Computed values

DFT-PBE run on Cu3NbSe2S2 (Cmm2) finished: static dielectric constant κ = 7.2
DFT-PBEsol run on monoclinic YScInN3 (P2/m) (remark: doubtful) finished: static dielectric constant κ = 86.9
DFT-PBE run on trigonal CsRbHfF6 (P3m1) finished: static dielectric constant κ = 10.8
DFT-r2SCAN run on tetragonal ZnF2 finished: static dielectric constant κ = 7.5
DFT-PBEsol run on Mg8S6TeSe (Pm) finished: static dielectric constant κ = 7.3
DFT-PBEsol run on orthorhombic ZrS2 (Pca2_1) (remark: doubtful) finished: static dielectric constant κ = 25.4; vs experiment: ZrS2 (P-3m1): static permittivity = 34.5 (in the basal plane, infrared reflectivity)
DFT-PBEsol run on monoclinic MgCdZn2O4 (Pm) (remark: doubtful) finished: static dielectric constant κ = 9.8
DFT-PBEsol run on monoclinic LaLuTaNbO8 (P2) finished: static dielectric constant κ = 19.4
DFT-PBEsol run on tetragonal HfTiO4 (P4/nbm) finished: static dielectric constant κ = 33.2; vs experiment: HfTiO4 (phase not stated): static permittivity = 34.6 (ceramic, furnace-cooled (low) form)
DFT-PBEsol run on Ti2SiGeN4O2 (P1) finished: static dielectric constant κ = 9.2
r2SCAN+D3(BJ) run on monoclinic Be2IBr3 (Cm) finished: static dielectric constant κ = 4.1
DFT-PBE run on MgAl2O4 spinel finished: static dielectric constant κ = 8.5; vs experiment: static permittivity = 8.4 (spinel, single crystal, 298 K, at 1 MHz)
DFT-PBE run on tetragonal Hf2ZrTiO8 (P-42m) finished: static dielectric constant κ = 32.2
DFT-PBEsol run on rhombohedral Mg6As2PBr3 (R32) (remark: doubtful) finished: static dielectric constant κ = 12.3
DFT-PBE run on monoclinic ZnCdSn2O6 (Cm) (remark: doubtful) finished: static dielectric constant κ = 14.2
DFT-PBE run on monoclinic SnHfGeSiO8 (P2) finished: static dielectric constant κ = 19.8
DFT-PBEsol run on hexagonal Li3P (P6/mmm) finished: static dielectric constant κ = 8.4
DFT-PBEsol run on cubic NaSr2O6Cl (Fm-3m) (remark: doubtful) finished: static dielectric constant κ = 12.3
DFT-PBEsol run on monoclinic GeSi2N4 (Pm) finished: static dielectric constant κ = 8.8
DFT-PBE run on defect chalcopyrite ZnGa2Te4 (remark: doubtful) finished: static dielectric constant κ = 13.6
DFT-PBE run on orthorhombic K2AgSb (Cmcm) finished: static dielectric constant κ = 12.6
DFT-PBEsol run on monoclinic Cd2TeS (Cm) (remark: doubtful) finished: static dielectric constant κ = 11.2
DFT-PBEsol run on rhombohedral ZnSiO3 (R3c) finished: static dielectric constant κ = 24.2
DFT-r2SCAN run on ScGaAl2N4 (Pm) finished: static dielectric constant κ = 10.0
DFT-PBE run on zinc blende ZnSe (F-43m) (remark: doubtful) finished: static dielectric constant κ = 10.8; vs experiment: static permittivity = 9.2 (zincblende)
DFT-PBEsol run on w-BN (P63mc) finished: static dielectric constant κ = 6.8; vs experiment: BN (hexagonal, P63/mmc): static permittivity = 4 (ceramic, 298 K, at 1 MHz)
DFT-PBEsol run on KMgSb (P4/nmm) finished: static dielectric constant κ = 12.5
DFT-PBE run on rhombohedral NaLiTaNbO6 (R3) finished: static dielectric constant κ = 19.3
DFT-r2SCAN run on ZrGe2Si3O12 (P1) finished: static dielectric constant κ = 5.5
DFT-PBEsol run on monoclinic La2BrCl5 (Pm) finished: static dielectric constant κ = 9.3
DFT-r2SCAN run on NaH (Fm-3m) finished: static dielectric constant κ = 8.6
DFT-PBEsol run on Be6TeS5 (Cm) finished: static dielectric constant κ = 7.8